Computed values

- rhombohedral MoSe [R-3m]: r²SCAN+rVV10 density 7.52 g/cm^3, formation energy ΔE<sub>cp</sub> relative to the most competing phases 371 meV per atom, E<sub>coh</sub> per atom 4.55 eV per atom, density of states at the Fermi level 0.55 per eV per atom
- Mg2Sc2Se5 [C2/m]: r²SCAN+rVV10 density 4.38 g/cm^3, formation energy ΔE<sub>cp</sub> relative to the most competing phases 16 meV per atom